Compound	Symmetry	Method	Temperature coefficient of the band gap at 300 K [meV/K]	Zero-point renormalization of the band gap [meV]	Band-gap renormalisation ΔEg at T = 300 K [meV]	Band gap shift ΔEg at 300 K relative to 0 K [meV]	Average electronic dielectric constant
MgSnSb2	I-42d	r2SCAN	-0.41	-42	-138	-96	11.90